Simulation summary

Formula	Symmetry	Method	Modulus of rigidity (Hill average) [GPa]	E_VRH [GPa]	Single-crystal elastic constant C11 [GPa]	Single-crystal elastic constant C12 [GPa]	Single-crystal elastic constant C13 [GPa]	Single-crystal elastic constant C33 [GPa]
Co2ZrSi6	P-3m1	PET-OMat-S (machine-learned potential)	61.05	159.4	207.7	115.1	83.81	250.8